Calculated properties

Pd4Cr(001) surface in I4/m (5.8 Å thick layer) was studied in r2SCAN (remark: not the ground state), where its net magnetization equals 0.70 μB per atom.
The (0001) surface plane of cobalt (Co) in R-3m (14.7 Å thick layer) was studied in r2SCAN, where its net magnetization equals 1.85 μB per atom.
Within HSE06, α-copper pyrovanadate(010) surface (15.2 Å thick layer) (remark: not the ground state) is found to have a net magnetization of 0.18 μB per atom.
Within PBEsol, Rh6Mn2B(111) surface in Fm-3m (8.9 Å thick layer) is found to have a net magnetization of 0.84 μB per atom.
Within HSE06, Co2Fe2Ge(0001) surface in R-3m (8.2 Å thick layer) is found to have a net magnetization of 1.95 μB per atom.
Within PBEsol, FePtO2(11-20) surface in R-3m (8.3 Å thick layer) is found to have a net magnetization of 0.44 μB per atom.
Co5Fe3(11-20) surface in P3m1 (6.1 Å thick layer) was studied in r2SCAN (remark: doubtful: the cells may differ in a second way, such as a distortion that only some of them made, so their differences needn't come from the stated change), where its net magnetization equals 2.29 μB per atom.
Within TM, Al8Co2Fe in Immm (remark: not the ground state) is found to have a net magnetization of 0.09 μB per atom.
Ni3PtCo(11-20) surface in R3m (3.9 Å thick layer) was studied in PBEsol, where its net magnetization equals 0.91 μB per atom.
Within LDA, RhNaF6(001) surface in Fm-3m (12.5 Å thick layer) is found to have a net magnetization of 0.25 μB per atom.
trimanganese silicide (Mn3Si) in Fm-3m was studied in PBEsol (remark: doubtful), where its net magnetization equals 0.27 μB per atom.
Within MVS, a nanosheet of plutonium triiodide (PuI3) in Cmcm (1L nanosheet) is found to have a net magnetization of 1.25 μB per atom.